Calculated properties

AlB₂ (aluminum diboride) (P6/mmm, hexagonal)
functional: isotropic Eliashberg theory in PBEsol
isotropic Migdal–Eliashberg critical temperature: 1.4 K

LiBeP (F-43m)
functional: HSE06
computed VBM–CBM gap: 1.76 eV

As1 C1 Hf1 Nb1 (P3̄m1, trigonal)
functional: r2SCAN
ΔE_f: -0.96 eV atom⁻¹

Ag3 K1 Na2 Sb2 (R3̄m, rhombohedral)
functional: r2SCAN
magnetic moment: 0.00 μ_B/atom

Ag3 Sb1 Se3 (R3c, rhombohedral)
functional: r2SCAN+rVV10
computed VBM–CBM gap: 0.69 eV

Cd1 In1 Pt4 Y2 (P4/mmm, tetragonal)
functional: r2SCAN
mean atomic volume: 19.2 Å3/atom

Br2 P1 Sc2 (P3̄m1, trigonal)
functional: phonons alone in r2SCAN, at 300 K
r2SCAN electron mean free path at 300 K: 10.0 nm

Li1 S3 Ta1 (R3c, rhombohedral)
functional: DD-r2SCANH with spin-orbit coupling
smallest vertical gap relative to the band gap E_g, both from DD-r2SCANH: 0.18 eV